- N-decorated Σ11 (113)[1-10] STGB of FCC Rh, interstitial impurity, 2.78 impurity atoms per nm²: DFT-r2SCAN shortest N–Rh interatomic distance 1.91 Å, q_Bader(N solute) -0.87 e, solute-induced expansion normal to the boundary (relative to the clean boundary) 0.15 Å